Crystal & Symmetry & Case & Functional & Remark & Result & experiment \\
\hline
Heusler FeCo$_{2}$Ge(110) slab & Fm-3m & 6.1 Å slab & GGA-PBE & doubtful & density of electronic states g(E) within roughly 0.2 eV on either side of the Fermi level 0.735 states/eV per atom; spin polarization P close to the Fermi level -31.63 % & - \\
MoSTe & - & sheet & r2SCAN meta-GGA & doubtful & valence band maximum below the vacuum level 6.01 eV & - \\
SnGeSi$_{4}$O$_{12}$ & C2 & - & PBE0@PBE & - & calculated VBM–CBM gap 6.55 eV & - \\
CdZnSe2 & P3m1 & (11-20) surface, 4.1 Å film & vdW-DF2 & - & valence band maximum below the vacuum level 6.32 eV & - \\
Cd$_{4}$SSe$_{3}$ & P3m1 & tellurium substituting for selenium (site 2 of 3), 1 out of 12 & MACE-MPA-0 (machine-learned potential) & - & substitutional energy 0.46 eV & - \\
Ag-Al compound AgAl & R-3m & (11-20) slab, 13.3 Å slab & DFT-LDA & - & density of electronic states g(E) within roughly 0.2 eV on either side of the Fermi level 0.389 states/eV per atom & - \\
orthorhombic tridymite (SiO$_{2}$) & C222$_{1}$ & - & HSE06@PBE & - & calculated VBM–CBM gap 7.41 eV & SiO2 (amorphous): band gap = 8.9 eV (approximate) \\
δ-Al$_{3}$Ni$_{2}$ & - & neutral aluminum vacancy (6-fold site), 30-atom supercell & DFT-LDA & - & density of electronic states g(E) within roughly 0.4 eV on either side of the Fermi level 0.336 states/eV per atom & - \\
SrHfTe6 & Amm2 & sheet, 2 layers & PBE+D3(BJ) & doubtful & energy of cleavage 0.56 J/m^2 & - \\
ScAl$_{3}$O$_{6}$ (scandium aluminum oxide) & R3 & neutral scandium vacancy, pure-element reservoirs, 40-atom supercell & SevenNet-0 (machine-learned potential) & - & E$_{f}$ 11.92 eV & - \\
In-Sn compound In$_{3}$Sn & Cm & (010) slab, 11.0 Å slab & GGA-PBE & - & workfunction 3.89 eV & - \\
orthorhombic ZnSiN$_{2}$ & - & gallium substituting for silicon, dopant: Ga, 25% & GGA-PBE & doubtful: the moment doesn't fit the electron count, so bands are partly filled on this k-mesh & total magnetic moment per cell 0.832 Bohr magnetons; maximum local spin moment 0.117 Bohr magnetons & - \\
CsCl-type TiRu(110) slab & - & 8.7 Å slab & GGA-PBE & - & density of electronic states g(E) within roughly 0.2 eV on either side of the Fermi level 0.725 states/eV per atom & - \\
Mn-Sn compound Mn$_{3}$Sn & - & (0001)-oriented film, roughly 8 Å in thickness, outermost Mn sites occupied by Ni & GGA-PBEsol & - & density of electronic states g(E) within roughly 0.2 eV on either side of the Fermi level 0.809 states/eV per atom; spin polarization P close to the Fermi level -11.97 %; maximum local spin moment 2.533 Bohr magnetons & - \\
SrSbSe$_{3}$ & - & free-standing 2D crystal & HSE06 hybrid DFT & - & calculated VBM–CBM gap 2.19 eV & - \\
Au-Ga compound AuGa & Pnma & (001) slab, 9.7 Å slab & optB88-vdW & doubtful: it includes the strain energy of another functional's geometry & surface energy γ 0.95 J/m^2 & - \\
orthorhombic NiGe(100) slab & - & 5.3 Å slab & GGA-PBEsol & - & avg. NN distance r$_{NN}$ 2.326 angstrom; film thickness measured between the outermost atomic centers 4.725 angstrom; closest atom–atom distance 2.293 angstrom & - \\
GeSnO2 & Cm & - & DFT-LDA & - & calculated VBM–CBM gap 0.56 eV & - \\
alpha-SnO & - & free-standing 2D crystal, 2-layer slab & r2SCAN+rVV10 & - & electron affinity 3.53 eV & SnO (P4/nmm): electron affinity = 3.8 eV (printed film about 4 nm thick, UPS) \\
InGaTe$_{2}$ (indium gallium telluride) & P6$_{3}$mc & free-standing 2D crystal, 1-layer slab & PBE+D3(BJ) & doubtful & valence band maximum below the vacuum level 5.25 eV & - \\
Si$_{3}$Ge(010) slab & Cc & H-terminated 13.5 Å slab & PET-OMAD-S (machine-learned potential) & - & surface energy referenced to the bulk and molecular H$_{2}$ 0.161 J/m^2 & - \\
AlGaN$_{2}$ (aluminum gallium nitride) & P-4m2 & (100) slab, 7.9 Å slab & PBE+D3(BJ) & doubtful: it includes the strain energy of another functional's geometry & surface energy γ 2.44 J/m^2 & - \\
ilmenite-type ZnSnO$_{3}$(0001) slab & R-3 & 4.8 Å slab & WC & doubtful: it includes the strain energy of another functional's geometry & surface energy γ 0.63 J/m^2 & - \\
HfVO4 & I41md & (110) surface, 7.1 Å film & r2SCAN meta-GGA & - & valence band maximum below the vacuum level 5.22 eV & - \\